At the r2SCAN on HSE06 geometries level, a Mn–F defect pair (Mn_{Ga}–F_{N}) in wurtzite gallium nitride (P63mc) (charge +2, spin 2, about Cs symmetry, nucleus: Ga with 4 N at 1.93 to 1.95 Å, 3.25 Å from the atom with the most spin, mean of 2 alike) (remark: the isotropic part lacks core polarization; in a test radical the isotropic part was over 25% off the all-electron value) shows a Fermi contact term for ⁶⁹Ga of 19.8 MHz and a dipolar hyperfine coupling T(⁶⁹Ga) (A∥ = A_iso + 2T) of 1.34 MHz.